Relaxed structures from a DFT study of these cases:
- Fe on Ga's site with added H near the interface of amorphous SiO2 on amorphous InGaZnO4
- Fe on Ga's site near the interface of amorphous SiO2 on amorphous InGaZnO4

They can include metastable forms and reference structures, such as a clean host or a free molecule. Learned potentials proposed many of the starting structures, and made any amorphous part.

A periodic cell (FeGa19HIn20O150Si35Zn20, charge +1, net moment 1 μB), relaxed in r2SCAN:
246
Lattice="11 0 0 0 11 0 0 0 26.3236" pbc="T T T"
O 4.794 10.26 0.075
Si 9.344 10.076 0.15
O 7.655 9.952 0.259
O 6.759 1.873 0.362
O 9.802 0.542 0.497
O 1.589 7.459 0.524
Zn 8.863 2.139 0.612
O 4.697 3.717 0.565
Zn 0.489 5.769 0.603
Ga 6.305 0.154 0.75
O 2.201 2.493 0.755
O 2.144 10.418 0.827
In 5.44 5.761 0.906
O 9.578 5.999 0.994
O 6.661 7.438 1.155
O 10.058 9.016 1.183
In 8.656 7.56 1.862
Ga 0.942 8.703 1.907
Zn 3.022 3.869 1.99
In 1.903 0.988 2.209
O 9.075 3.213 2.199
O 1.09 4.716 2.216
O 6.046 10.802 2.515
O 4.314 5.391 2.669
Zn 4.608 9.386 2.685
O 2.732 8.448 2.839
Ga 10.716 3.596 2.877
O 0.002 7.455 3.103
O 0.746 10.239 3.148
O 6.026 2.823 3.183
O 0.494 2.016 3.389
O 3.509 10.928 3.363
O 3.165 2.54 3.469
Zn 7.884 2.498 3.499
O 8.196 8.585 3.602
Zn 3.676 6.977 3.735
Ga 5.569 4.495 3.77
O 7.039 5.599 3.834
Zn 7.436 10.313 3.843
Zn 0.822 5.884 3.919
In 5.038 1.207 4.027
O 5.146 8.226 4.248
Ga 2.248 9.827 4.167
O 8.565 0.844 4.263
O 10.387 4.506 4.516
In 10.639 0.598 4.683
Zn 6.856 7.419 4.705
In 9.96 8.139 4.783
O 2.442 6.117 4.966
Ga 2.532 2.18 5.171
In 8.43 4.975 5.338
O 6.216 10.911 5.306
O 1.729 0.536 5.446
O 4.814 4.584 5.458
O 7.326 3.183 5.618
O 2.658 8.99 5.71
O 8.505 7.001 5.77
O 10.487 9.825 5.755
O 4.229 1.855 5.928
Zn 5.081 9.341 5.952
O 0.213 6.966 6.117
O 1.857 3.539 6.304
Ga 3.185 4.939 6.278
In 7.904 1.203 6.394
O 10.071 1.812 6.375
Zn 10.83 3.608 6.354
Ga 1.942 7.487 6.507
Ga 5.709 3.538 6.745
O 6.197 7.988 6.961
O 9.442 4.793 7.247
In 2.03 10.448 7.29
O 3.244 6.425 7.412
Ga 4.533 0.972 7.647
O 6.144 1.885 7.628
Ga 10.144 6.541 7.594
Zn 10.017 9.809 7.621
O 4.253 10.147 7.556
O 8.111 10.47 7.637
O 6.515 4.932 7.793
O 3.98 3.895 7.882
Ga 7.587 8.708 7.875
Zn 5.283 6.601 7.997
O 1.594 8.534 8.143
O 2.767 1.256 8.28
O 9.287 8.045 8.259
Zn 10.318 1.618 8.413
Ga 2.36 3.046 8.397
O 0.311 10.947 8.446
O 8.459 2.264 8.537
Ga 7.977 4.103 8.679
O 0.568 6.009 8.745
O 0.539 3.173 8.767
In 2.37 6.973 9.443
Ga 6.843 1.542 9.46
O 4.439 7.634 9.498
O 5.094 0.69 9.624
Ga 10.874 4.611 9.738
O 6.969 8.889 9.742
In 4.736 9.631 9.749
Zn 4.8 4.106 9.79
O 9.077 5.011 9.839
Zn 0.848 9.599 9.939
O 6.585 3.353 10.078
H 6.816 7.934 10.131
O 3.072 3.099 10.243
O 2.737 10.102 10.476
O 3.632 5.569 10.633
In 3.032 1.115 10.707
O 6.549 6.563 10.743
O 10.361 10.434 10.894
O 7.553 0.724 10.97
O 1.422 8.027 11.072
In 8.438 9.76 11.085
Fe 8.148 5.939 11.316
O 9.761 2.493 11.4
O 0.603 4.97 11.398
Ga 4.861 6.809 11.416
Zn 2.428 4.302 11.642
O 9.146 7.446 11.717
Ga 10.633 0.981 11.916
In 7.694 2.668 12.002
O 4.783 8.666 11.985
O 1.402 1.552 12.072
In 0.232 6.984 12.409
O 3.919 0.385 12.455
O 8.238 4.615 12.496
Zn 10.322 3.958 12.612
In 2.771 9.243 12.643
O 5.68 2.543 12.789
O 7.621 9.508 12.971
O 4.608 6.046 13.159
Si 4.924 1.199 13.41
O 9.948 0.076 13.461
O 2.184 7.162 13.465
O 2.764 4.398 13.562
Zn 8.572 7.902 13.622
Ga 5.766 9.182 13.565
O 10.483 5.571 13.756
O 10.496 8.455 13.79
O 5.98 0.105 13.939
Si 3.159 5.979 13.926
O 1.411 10.349 13.876
Zn 7.943 0.195 13.989
In 1.813 1.685 14.147
O 8.246 2.094 14.099
O 10.871 2.679 14.079
Si 10.868 9.951 14.232
In 4.944 3.929 14.289
O 6.566 7.663 14.32
O 3.985 1.985 14.506
O 4.071 9.242 14.533
Si 9.53 2.569 15.001
O 6.38 5.013 15.158
Si 9.804 5.493 15.207
O 8.557 6.564 15.26
Si 6.885 6.497 15.407
O 3.486 5.865 15.537
O 9.21 4.047 15.573
O 10.405 10.086 15.791
O 1.702 1.843 16.144
Si 4.041 9.614 16.126
O 9.755 1.595 16.273
O 10.946 5.878 16.258
O 5.398 10.428 16.428
O 7.909 10.833 16.447
O 2.765 10.473 16.594
Si 9.52 0.066 16.718
O 4.362 3.765 16.782
O 6.525 7.048 16.888
Si 3.536 5.176 17.016
O 4.163 8.301 17.047
O 6.195 1.801 17.214
Si 6.515 0.201 17.251
Si 2.359 0.916 17.254
O 2.045 4.917 17.569
Si 0.549 5.554 17.696
Si 4.892 2.583 17.813
Si 5.254 7.398 17.823
O 3.694 1.53 17.971
O 4.406 6.029 18.079
O 9.868 10.779 18.256
O 0.63 7.008 18.388
O 1.316 0.712 18.471
O 10.589 4.562 18.537
O 6.563 10.674 18.782
O 5.861 8.126 19.15
Si 10.879 0.659 19.181
O 5.325 3.253 19.22
O 10.101 2.071 19.317
O 2.672 8.097 19.657
Si 10.365 3.578 19.798
Si 1.233 7.375 19.819
Si 5.955 9.611 19.847
O 4.424 9.958 20.266
O 3.155 3.968 20.44
O 0.109 0.007 20.631
Si 4.75 3.887 20.59
O 1.431 6.013 20.649
O 0.252 8.383 20.606
O 0.693 3.5 20.699
O 9.152 4.125 20.744
O 5.263 5.408 20.831
Si 3.405 8.87 20.88
Si 1.824 4.535 21.13
O 6.783 9.687 21.225
Si 0.658 9.723 21.431
O 2.263 9.684 21.69
O 4.141 7.722 21.782
O 5.117 2.985 21.878
Si 5.054 6.415 22.081
Si 8.89 3.949 22.331
O 6.539 6.907 22.441
O 7.631 2.992 22.588
O 1.967 4.628 22.726
Si 6.841 10.326 22.738
O 6.147 0.791 22.794
Si 6.173 2.389 22.945
O 8.961 8.005 22.869
O 10.958 9.723 22.868
O 10.239 3.41 23.031
O 8.431 10.576 23.017
O 8.594 5.38 23.103
O 4.402 5.543 23.313
Si 7.902 6.865 23.262
Si 9.494 9.441 23.441
O 6.201 9.357 23.842
Si 2.964 5.036 23.913
O 5.763 2.828 24.462
Si 10.64 3.406 24.606
O 2.396 6.338 24.708
O 0.804 2.314 24.842
O 3.025 3.691 24.832
O 7.622 6.927 24.866
O 9.662 9.417 25.034
O 2.869 9.07 25.085
O 3.06 0.911 25.157
O 10.973 4.895 25.202
O 9.2 3.134 25.343
Si 2.308 2.353 25.458
In 8.754 5.235 25.621
Si 2.786 7.554 25.709
In 6.221 8.447 25.652
Si 3.193 10.454 25.912
Si 5.972 3.18 26.033
O 6.9 4.524 26.227
O 4.34 7.253 26.181

A periodic cell (FeGa19HIn20O150Si35Zn20, charge -2, net moment 4 μB), relaxed in r2SCAN:
246
Lattice="11 0 0 0 11 0 0 0 26.3236" pbc="T T T"
O 4.757 10.355 0.023
O 7.615 10.001 0.143
Si 9.305 10.091 0.087
O 9.758 0.575 0.352
O 6.725 1.921 0.397
O 1.538 7.524 0.506
Zn 8.854 2.167 0.633
O 4.62 3.766 0.566
Zn 0.47 5.813 0.578
Ga 6.28 0.188 0.734
O 2.145 2.554 0.719
O 2.118 10.491 0.816
In 5.387 5.828 0.961
O 9.578 6.067 0.999
O 6.661 7.483 1.145
O 9.985 9.075 1.178
Ga 0.91 8.747 1.931
Zn 2.995 3.919 2.008
In 8.645 7.578 1.956
O 9.04 3.323 2.145
In 1.935 1.055 2.214
O 1.083 4.793 2.187
O 6.085 10.801 2.493
O 4.303 5.426 2.711
Zn 4.664 9.39 2.736
O 2.704 8.485 2.833
Ga 10.687 3.684 2.852
O 5.985 2.889 3.15
O 10.939 7.529 3.111
O 0.414 2.053 3.239
O 0.738 10.276 3.163
O 3.554 10.953 3.34
O 3.124 2.55 3.443
Zn 7.864 2.613 3.483
O 8.141 8.564 3.703
Ga 5.589 4.556 3.818
Zn 3.664 7.025 3.761
Zn 7.483 10.346 3.844
Zn 0.816 5.969 3.915
In 5.091 1.227 4.042
O 7.048 5.677 3.958
O 8.568 0.927 4.174
Ga 2.275 9.879 4.151
O 5.132 8.243 4.29
O 10.378 4.612 4.481
In 10.65 0.681 4.622
In 9.947 8.254 4.829
Zn 6.845 7.435 4.926
O 2.429 6.175 4.958
Ga 2.586 2.224 5.192
O 6.262 10.901 5.293
O 1.731 0.583 5.396
O 7.341 3.193 5.519
O 4.807 4.596 5.486
In 8.419 4.99 5.485
O 2.618 9.06 5.719
O 10.145 10.025 5.787
O 4.258 1.848 5.922
O 8.626 7.006 5.926
Zn 5.095 9.35 5.976
O 0.207 7.149 6.139
O 10.168 1.972 6.245
In 8.002 1.28 6.318
O 1.914 3.596 6.252
Zn 10.942 3.768 6.285
Ga 3.191 5.005 6.306
Ga 1.926 7.572 6.548
Ga 5.717 3.56 6.78
O 6.253 7.964 6.958
O 9.584 4.841 7.327
In 2.098 10.562 7.281
O 6.224 1.878 7.538
O 2.968 6.385 7.474
Ga 10.017 6.729 7.539
O 4.286 10.169 7.546
Ga 4.622 0.984 7.705
O 6.751 4.916 7.651
Zn 9.996 10.018 7.727
O 7.971 10.726 7.838
O 4.1 3.962 7.935
Ga 7.502 8.894 7.925
O 1.652 8.697 8.22
O 2.868 1.317 8.302
Zn 10.533 1.817 8.27
O 9.242 8.288 8.27
O 0.393 0.109 8.398
O 8.646 2.242 8.403
Zn 5.789 6.573 8.476
Ga 2.544 3.102 8.56
Ga 8.017 3.999 8.716
O 0.714 3.354 8.81
O 0.328 6.297 8.854
Ga 7.118 1.2 9.248
In 2.296 7.004 9.43
O 4.393 7.596 9.484
O 5.23 0.625 9.617
Ga 10.776 4.755 9.654
O 6.862 8.87 9.66
In 4.827 9.562 9.742
O 6.751 3.063 9.863
Zn 5.065 4.056 9.957
O 8.967 4.878 10.02
Zn 1.047 9.671 9.966
O 3.334 3.08 10.338
O 6.104 5.751 10.4
O 3.272 5.682 10.713
O 2.957 10.137 10.743
O 10.404 10.296 10.744
In 8.515 9.4 10.834
O 7.806 0.521 10.864
In 3.297 1.133 10.981
O 1.444 8.066 11.145
O 0.526 4.946 11.349
Ga 4.755 6.646 11.315
O 9.782 2.452 11.375
O 9.197 7.342 11.364
Fe 8.022 5.909 11.508
Zn 2.344 4.24 11.556
Ga 10.626 0.853 11.718
In 7.721 2.538 11.707
O 1.336 1.557 11.895
O 4.77 8.397 12.084
O 5.678 2.39 12.299
In 0.192 6.883 12.313
Zn 10.472 3.818 12.553
O 7.595 4.45 12.559
H 7.257 6.699 12.59
In 2.726 8.895 12.738
O 7.577 9.321 12.733
O 3.612 1.036 13.11
O 4.561 5.635 13.111
O 9.959 10.991 13.297
Zn 7.942 0.123 13.395
O 2.173 6.819 13.439
Si 5.137 1.456 13.536
O 2.44 4.112 13.5
Zn 8.468 7.744 13.472
Ga 5.78 9.133 13.525
O 5.964 0.048 13.61
O 10.145 5.492 13.597
O 10.348 8.319 13.664
O 1.354 10.075 13.779
In 1.872 1.988 13.934
O 8.209 1.98 13.937
In 5.982 4.16 13.881
Si 3.105 5.571 13.912
O 10.835 2.658 14.094
Si 10.801 9.816 14.087
O 4.071 9.196 14.515
O 6.662 7.927 14.66
O 5.193 2.458 14.782
Si 9.43 2.469 14.896
Si 9.711 5.381 15.15
O 8.645 6.587 15.448
O 9.023 3.951 15.456
O 6.309 5.333 15.485
O 3.386 5.628 15.514
O 10.292 9.978 15.639
Si 7.004 6.728 15.694
O 2.129 1.937 15.918
O 0.012 5.559 16.09
Si 4.069 9.661 16.074
O 9.697 1.501 16.167
O 5.341 10.64 16.265
O 7.869 10.716 16.548
O 2.741 10.438 16.565
Si 9.47 10.963 16.61
Si 3.567 5.09 17.024
Si 2.477 0.958 17.113
O 4.402 3.728 17.062
O 4.32 8.429 17.082
O 6.705 7.232 17.207
Si 6.481 0.173 17.25
O 6.321 1.777 17.429
O 2.066 4.882 17.637
Si 0.55 5.442 17.593
Si 4.955 2.509 17.935
Si 5.271 7.438 17.923
O 3.783 1.399 17.993
O 4.386 6.091 18.014
O 9.963 10.718 18.128
O 1.276 0.949 18.201
O 0.529 6.946 18.221
O 10.56 4.503 18.478
O 6.376 10.511 18.732
Si 10.924 0.68 19.002
O 10.062 2.026 19.271
O 5.321 3.07 19.423
O 5.684 8.048 19.382
O 2.544 8.084 19.562
Si 10.322 3.535 19.748
Si 1.098 7.353 19.663
Si 5.801 9.59 19.913
O 4.27 9.941 20.339
O 0.276 0.002 20.419
O 3.1 4.022 20.442
O 0.101 8.372 20.435
O 1.282 6.012 20.536
O 0.636 3.494 20.682
Si 4.68 3.835 20.671
O 9.085 4.06 20.674
Si 3.271 8.78 20.841
O 5.27 5.335 20.866
Si 1.741 4.575 21.086
Si 0.553 9.684 21.291
O 6.666 9.788 21.256
O 3.991 7.611 21.714
O 2.112 9.506 21.7
O 4.926 2.991 22.027
Si 4.991 6.39 22.062
Si 8.79 3.949 22.263
O 6.439 6.974 22.42
O 7.508 3.011 22.525
O 1.887 4.75 22.679
O 10.764 9.804 22.671
O 8.858 8.033 22.824
Si 6.705 10.357 22.791
O 6.03 0.825 22.898
O 8.498 5.409 22.945
Si 6.074 2.426 23.011
O 10.126 3.424 23.002
O 8.289 10.597 23.101
Si 7.821 6.867 23.213
O 4.351 5.553 23.318
Si 9.39 9.462 23.404
O 6.048 9.343 23.834
Si 2.889 5.092 23.891
O 5.751 2.906 24.522
Si 10.547 3.459 24.576
O 2.348 6.401 24.693
O 0.724 2.376 24.806
O 2.939 3.734 24.779
O 7.569 6.904 24.819
O 9.682 9.403 24.981
O 2.976 0.963 25.108
O 2.824 9.129 25.076
O 10.894 4.952 25.152
O 9.121 3.188 25.336
Si 2.228 2.403 25.434
In 8.693 5.279 25.69
Si 2.742 7.615 25.706
In 6.179 8.465 25.658
Si 3.154 10.521 25.896
Si 5.93 3.233 26.103
O 4.29 7.302 26.182
O 6.854 4.573 26.317

A periodic cell (FeGa19HIn20O150Si35Zn20, charge -1, net moment 5 μB), relaxed in r2SCAN:
246
Lattice="11 0 0 0 11 0 0 0 26.3236" pbc="T T T"
O 6.88 4.557 0.009
O 4.764 10.315 0.033
Si 9.316 10.078 0.096
O 7.623 9.975 0.154
O 9.757 0.558 0.397
O 6.722 1.903 0.396
O 1.543 7.495 0.517
Zn 8.846 2.155 0.629
O 4.637 3.768 0.563
Zn 0.455 5.792 0.596
Ga 6.288 0.167 0.723
O 2.17 2.523 0.718
O 2.119 10.46 0.8
In 5.408 5.81 0.948
O 9.551 6.042 0.99
O 6.654 7.477 1.155
O 9.995 9.05 1.178
In 8.646 7.574 1.929
Ga 0.924 8.717 1.925
Zn 2.997 3.895 1.992
In 1.921 1.02 2.198
O 9.038 3.254 2.185
O 1.069 4.749 2.195
O 6.082 10.779 2.479
O 4.314 5.405 2.688
Zn 4.651 9.375 2.72
O 2.721 8.46 2.828
Ga 10.688 3.631 2.866
O 6.005 2.849 3.146
O 10.955 7.48 3.092
O 0.754 10.253 3.129
O 0.431 2.014 3.275
O 3.54 10.931 3.307
O 3.138 2.535 3.433
Zn 7.871 2.521 3.51
O 8.173 8.557 3.684
Ga 5.578 4.513 3.796
Zn 3.669 6.997 3.754
O 7.04 5.63 3.913
Zn 0.803 5.917 3.941
Zn 7.428 10.3 3.871
In 5.06 1.206 4.006
Ga 2.269 9.86 4.149
O 8.576 0.836 4.233
O 5.152 8.204 4.247
O 10.366 4.546 4.495
In 10.669 0.625 4.646
In 9.971 8.191 4.812
O 2.439 6.137 4.938
Zn 6.846 7.4 4.884
Ga 2.595 2.222 5.185
O 6.162 10.864 5.26
O 1.786 0.565 5.367
In 8.405 4.952 5.43
O 7.325 3.143 5.533
O 4.8 4.588 5.461
O 2.677 9.014 5.694
O 10.585 9.864 5.762
O 4.299 1.902 5.904
O 8.606 6.973 5.853
Zn 5.046 9.301 5.968
O 0.225 7.014 6.1
O 1.895 3.586 6.234
O 10.167 1.884 6.29
Zn 10.916 3.683 6.328
Ga 3.187 4.986 6.3
In 7.992 1.257 6.361
Ga 1.928 7.539 6.526
Ga 5.664 3.501 6.746
O 6.228 7.915 6.924
In 2.037 10.499 7.245
O 9.517 4.787 7.282
O 3.068 6.408 7.441
Ga 10.06 6.628 7.528
O 8.168 10.503 7.467
O 6.185 1.81 7.573
O 6.673 4.888 7.621
O 4.27 10.135 7.562
Ga 4.553 0.952 7.665
Zn 10.059 9.864 7.651
O 4.046 3.921 7.915
Ga 7.54 8.807 7.86
O 2.792 1.287 8.156
O 9.259 8.143 8.243
O 1.615 8.629 8.174
Zn 10.437 1.694 8.341
O 0.365 0.016 8.435
O 8.552 2.208 8.409
Zn 5.684 6.582 8.369
Ga 2.471 3.037 8.522
Ga 7.996 4.01 8.647
O 0.633 3.267 8.764
O 0.414 6.156 8.78
Ga 6.899 1.394 9.352
In 2.322 6.969 9.411
O 4.39 7.62 9.505
O 5.091 0.687 9.649
O 6.88 9.004 9.579
Ga 10.793 4.683 9.667
In 4.817 9.593 9.752
O 6.674 3.213 9.889
Zn 4.928 4.128 9.907
O 8.976 4.88 9.94
Zn 1.014 9.669 9.99
O 3.221 3.029 10.291
O 6.193 5.911 10.376
O 3.437 5.576 10.61
O 7.736 0.595 10.782
O 2.922 10.142 10.759
O 10.39 10.328 10.812
In 8.478 9.49 10.852
In 3.273 1.134 11.068
O 1.452 8.021 11.092
O 0.534 4.959 11.342
Fe 7.886 5.926 11.313
Ga 4.789 6.7 11.344
O 9.791 2.471 11.388
O 9.174 7.378 11.359
Zn 2.352 4.258 11.54
Ga 10.63 0.876 11.798
In 7.736 2.537 11.763
O 1.332 1.573 11.967
O 4.777 8.457 12.083
O 5.681 2.415 12.272
In 0.133 6.931 12.298
O 7.689 4.475 12.546
Zn 10.446 3.865 12.581
H 7.159 6.771 12.69
In 2.717 8.897 12.745
O 7.557 9.421 12.736
O 4.571 5.682 13.081
O 3.62 1.112 13.171
O 9.944 0.028 13.363
O 2.184 6.836 13.392
Zn 8.388 7.761 13.409
O 2.46 4.146 13.476
Zn 7.941 0.127 13.616
Si 5.156 1.538 13.557
O 10.166 5.532 13.614
Ga 5.772 9.199 13.559
O 5.96 0.12 13.67
O 10.287 8.344 13.667
O 1.33 10.048 13.765
In 6.069 4.265 13.884
Si 3.119 5.602 13.9
O 8.216 2.02 13.974
In 1.875 2.066 13.986
O 10.832 2.71 14.117
Si 10.781 9.819 14.114
O 4.054 9.237 14.519
O 5.25 2.579 14.766
O 6.684 8.122 14.779
Si 9.436 2.523 14.934
Si 9.709 5.445 15.165
O 9.014 4.01 15.468
O 6.275 5.483 15.46
O 3.386 5.648 15.499
O 8.646 6.648 15.461
Si 7.017 6.849 15.723
O 10.306 10.001 15.675
O 2.131 1.984 15.96
O 0.01 5.608 16.107
Si 4.063 9.693 16.085
O 9.712 1.54 16.19
O 5.331 10.677 16.278
O 7.872 10.765 16.519
Si 9.477 -0.001 16.63
O 2.737 10.473 16.578
Si 3.574 5.115 17.016
Si 2.475 0.988 17.146
O 4.414 3.755 17.061
O 4.324 8.456 17.083
Si 6.484 0.197 17.254
O 6.723 7.274 17.261
O 6.322 1.799 17.435
O 2.072 4.901 17.625
Si 0.561 5.476 17.604
Si 4.961 2.538 17.943
Si 5.269 7.467 17.939
O 3.784 1.433 18.018
O 4.384 6.119 18.008
O 1.269 0.965 18.227
O 0.565 6.975 18.239
O 9.94 10.757 18.154
O 10.567 4.543 18.491
O 6.399 10.52 18.731
Si 10.912 0.713 19.028
O 10.056 2.064 19.289
O 5.342 3.103 19.424
O 5.657 8.072 19.407
O 2.576 8.117 19.587
Si 1.133 7.379 19.682
Si 10.323 3.574 19.759
Si 5.813 9.615 19.922
O 0.257 0.03 20.445
O 3.103 4.008 20.444
O 4.293 9.986 20.37
O 0.129 8.392 20.451
O 1.324 6.036 20.553
O 0.635 3.523 20.693
Si 4.686 3.854 20.671
O 9.095 4.11 20.699
O 5.244 5.367 20.867
Si 3.292 8.823 20.866
Si 1.756 4.586 21.09
Si 0.565 9.711 21.303
O 6.69 9.797 21.263
O 2.127 9.554 21.713
O 4.004 7.654 21.756
O 4.948 3.013 22.029
Si 4.99 6.413 22.072
Si 8.806 3.958 22.282
O 6.455 6.968 22.423
O 7.529 3.012 22.532
O 1.905 4.743 22.687
O 10.777 9.809 22.688
O 8.871 8.028 22.847
Si 6.715 10.362 22.797
O 6.04 0.831 22.905
Si 6.09 2.432 23.005
O 10.142 3.423 23.015
O 8.507 5.399 23.023
O 8.295 10.595 23.127
Si 7.824 6.873 23.229
O 4.365 5.566 23.334
Si 9.404 9.464 23.414
O 6.05 9.349 23.841
Si 2.91 5.071 23.894
O 5.77 2.913 24.521
Si 10.563 3.438 24.586
O 2.358 6.356 24.729
O 0.737 2.354 24.819
O 2.962 3.703 24.774
O 7.555 6.915 24.837
O 9.7 9.403 24.992
O 2.996 0.934 25.108
O 2.837 9.092 25.076
O 10.902 4.932 25.174
O 9.133 3.169 25.344
Si 2.248 2.376 25.427
In 8.701 5.268 25.645
Si 2.75 7.585 25.716
In 6.175 8.459 25.654
Si 3.161 10.489 25.887
Si 5.945 3.224 26.099
O 4.301 7.285 26.201

A periodic cell (FeGa19HIn20O150Si35Zn20, charge +1, net moment 5 μB), relaxed in r2SCAN:
246
Lattice="11 0 0 0 11 0 0 0 26.3236" pbc="T T T"
O 4.793 10.268 0.07
Si 9.339 10.076 0.152
O 7.651 9.959 0.255
O 6.761 1.88 0.361
O 9.802 0.542 0.49
O 1.589 7.467 0.52
Zn 8.867 2.14 0.606
O 4.699 3.722 0.562
Zn 0.486 5.78 0.609
Ga 6.302 0.161 0.746
O 2.205 2.498 0.757
O 2.141 10.422 0.821
In 5.439 5.767 0.9
O 9.574 6.007 1.001
O 6.663 7.443 1.152
O 10.045 9.021 1.193
In 8.649 7.561 1.882
Ga 0.944 8.71 1.906
Zn 3.024 3.878 1.99
In 1.901 0.991 2.205
O 9.08 3.219 2.191
O 1.091 4.722 2.216
O 6.046 10.816 2.512
O 4.317 5.401 2.663
Zn 4.612 9.396 2.691
O 2.731 8.458 2.839
Ga 10.721 3.598 2.873
O 0 7.459 3.094
O 0.746 10.246 3.145
O 6.031 2.844 3.178
O 0.496 2.018 3.387
O 3.508 10.94 3.358
Zn 7.883 2.486 3.474
O 3.168 2.551 3.468
O 8.189 8.583 3.632
Zn 3.687 6.991 3.732
Ga 5.573 4.516 3.77
Zn 7.426 10.315 3.848
O 7.034 5.631 3.853
Zn 0.819 5.891 3.921
In 5.033 1.228 4.017
O 5.154 8.238 4.247
Ga 2.247 9.839 4.167
O 8.568 0.845 4.252
O 10.393 4.501 4.514
In 10.64 0.606 4.689
Zn 6.863 7.434 4.785
In 9.972 8.157 4.775
O 2.445 6.13 4.953
Ga 2.534 2.192 5.169
In 8.437 4.963 5.313
O 6.203 10.935 5.296
O 1.736 0.548 5.445
O 4.804 4.602 5.452
O 7.313 3.189 5.615
O 2.677 9.005 5.708
O 8.566 6.975 5.789
O 10.548 9.823 5.755
O 4.235 1.881 5.929
Zn 5.069 9.365 5.943
O 0.222 6.966 6.095
O 1.85 3.551 6.295
Ga 3.173 4.952 6.268
In 7.89 1.219 6.383
O 10.061 1.819 6.376
Zn 10.827 3.611 6.366
Ga 1.939 7.505 6.493
Ga 5.689 3.546 6.735
O 6.223 8.003 6.919
O 9.42 4.788 7.248
In 2.025 10.457 7.292
O 3.237 6.44 7.4
Ga 10.089 6.572 7.536
O 6.135 1.906 7.634
Zn 10.02 9.804 7.609
O 4.264 10.159 7.562
O 8.142 10.494 7.571
Ga 4.526 0.986 7.652
O 6.495 4.952 7.777
O 3.959 3.908 7.879
Zn 5.257 6.639 7.944
Ga 7.547 8.771 7.936
O 1.581 8.547 8.126
O 2.75 1.266 8.263
O 9.26 8.065 8.259
Zn 10.294 1.614 8.415
Ga 2.341 3.051 8.388
O 0.303 10.954 8.456
O 8.444 2.284 8.55
Ga 7.968 4.117 8.63
O 0.515 3.192 8.74
O 0.53 6.044 8.715
In 2.343 6.995 9.423
Ga 6.807 1.601 9.476
O 4.43 7.628 9.497
O 5.061 0.738 9.628
Ga 10.875 4.641 9.707
O 6.918 8.984 9.706
In 4.798 9.639 9.75
Zn 4.767 4.104 9.775
O 9.058 5.026 9.818
Zn 0.829 9.613 9.952
O 6.567 3.411 10.09
O 3.042 3.096 10.238
H 6.714 7.454 10.331
O 2.749 10.091 10.458
O 3.592 5.569 10.62
In 3.028 1.106 10.695
O 6.531 6.573 10.777
O 10.308 10.424 10.888
O 7.505 0.776 10.984
In 8.353 9.803 11.004
O 1.415 8.034 11.074
Fe 8.234 5.87 11.324
O 9.748 2.476 11.42
O 0.589 4.962 11.379
Ga 4.773 6.833 11.398
Zn 2.413 4.293 11.644
O 9.192 7.397 11.75
Ga 10.614 0.956 11.918
In 7.682 2.657 12.047
O 4.781 8.674 11.975
O 1.39 1.512 12.071
In 0.252 6.978 12.431
O 3.908 0.378 12.457
Zn 10.353 3.923 12.626
O 8.266 4.571 12.562
In 2.774 9.261 12.628
O 5.663 2.538 12.817
O 7.622 9.497 12.927
O 4.62 6.085 13.135
Si 4.918 1.18 13.417
O 9.957 0.055 13.48
O 2.197 7.165 13.464
O 2.8 4.405 13.555
Zn 8.59 7.922 13.613
Ga 5.771 9.171 13.554
O 10.535 5.535 13.768
O 10.511 8.435 13.827
O 5.987 0.088 13.925
Si 3.186 5.991 13.916
O 1.419 10.333 13.897
Zn 7.954 0.165 13.977
O 8.248 2.061 14.128
O 10.877 2.646 14.094
In 1.802 1.624 14.153
In 4.917 3.89 14.342
O 6.588 7.672 14.323
Si 10.875 9.934 14.256
O 3.972 1.942 14.526
O 4.076 9.238 14.528
Si 9.535 2.547 15.017
O 6.373 5.01 15.128
Si 9.819 5.474 15.202
O 8.567 6.54 15.231
Si 6.898 6.486 15.391
O 3.513 5.863 15.528
O 9.223 4.031 15.578
O 10.418 10.079 15.815
O 1.698 1.818 16.15
Si 4.052 9.606 16.121
O 9.761 1.586 16.299
O 10.938 5.88 16.269
O 5.403 10.432 16.421
O 7.916 10.821 16.456
O 2.774 10.454 16.605
Si 9.524 0.057 16.737
O 4.364 3.76 16.774
O 6.547 7.024 16.881
Si 3.546 5.181 17.012
O 4.19 8.29 17.036
Si 6.519 0.197 17.25
O 6.197 1.798 17.21
Si 2.361 0.897 17.261
O 2.054 4.928 17.56
Si 0.552 5.554 17.699
Si 4.893 2.576 17.812
Si 5.28 7.388 17.816
O 3.695 1.525 17.971
O 4.424 6.023 18.076
O 9.868 10.767 18.276
O 0.628 7.007 18.395
O 1.323 0.693 18.483
O 10.606 4.551 18.541
O 6.562 10.675 18.781
O 5.882 8.121 19.142
Si 10.885 0.649 19.193
O 5.325 3.253 19.215
O 10.111 2.064 19.325
O 2.674 8.092 19.658
Si 10.375 3.571 19.803
Si 1.235 7.372 19.825
Si 5.963 9.604 19.844
O 4.431 9.946 20.261
O 3.159 3.967 20.439
O 0.115 0.004 20.647
Si 4.754 3.885 20.588
O 0.257 8.379 20.617
O 0.7 3.493 20.707
O 9.159 4.121 20.743
O 1.433 6.008 20.652
O 5.269 5.404 20.83
Si 3.411 8.864 20.88
Si 1.829 4.531 21.133
O 6.792 9.687 21.222
Si 0.666 9.719 21.443
O 2.272 9.679 21.694
O 4.145 7.715 21.781
O 5.123 2.98 21.873
Si 5.061 6.412 22.081
Si 8.896 3.951 22.331
O 6.545 6.908 22.435
O 7.636 2.992 22.588
O 1.976 4.627 22.728
Si 6.85 10.325 22.735
O 6.157 0.79 22.794
Si 6.179 2.388 22.944
O 8.968 8.004 22.868
O 10.969 9.716 22.881
O 10.245 3.415 23.033
O 8.44 10.574 23.016
O 8.597 5.382 23.099
O 4.411 5.541 23.315
Si 7.907 6.866 23.259
Si 9.5 9.438 23.445
O 6.208 9.355 23.838
Si 2.97 5.04 23.914
O 5.765 2.828 24.459
Si 10.642 3.417 24.608
O 2.401 6.344 24.704
O 0.805 2.324 24.847
O 3.028 3.697 24.836
O 7.622 6.928 24.862
O 9.659 9.411 25.039
O 2.869 9.076 25.08
O 3.058 0.917 25.155
O 10.972 4.906 25.206
O 9.201 3.144 25.343
Si 2.309 2.36 25.46
In 8.755 5.243 25.627
In 6.226 8.451 25.65
Si 2.787 7.561 25.706
Si 3.192 10.459 25.908
Si 5.974 3.186 26.031
O 6.899 4.531 26.223
O 4.341 7.261 26.178
